compound & symmetry & system & theory & atomic volume [Å³ per atom] \\
\hline
MoNbSn$_{4}$ & P6$_{2}$22, hexagonal & non-spin-polarized & DFT-r2SCAN & 21.6 \\
Cu$_{5}$S$_{4}$Te & Pc, monoclinic & - & r2SCAN+rVV10 & 18.1 \\
Al$_{2}$BGaN$_{4}$ & P2$_{1}$, monoclinic & - & DFT-r2SCAN & 10.1 \\
As$_{2}$Se$_{4}$Zr$_{3}$ & Immm, orthorhombic & - & r2SCAN+D4 & 20.9 \\
AgF$_{6}$FeRb & Imma, orthorhombic & - & DFT-r2SCAN & 16.2 \\
CO$_{4}$Si & P2/c, monoclinic & - & r2SCAN+rVV10 & 13.9 \\
Sc2MgGeP4 & P21/m & - & r2SCAN+rVV10 & 19.3 \\
CaNdNi6 & R-3m & - & DFT-r2SCAN & 14.5 \\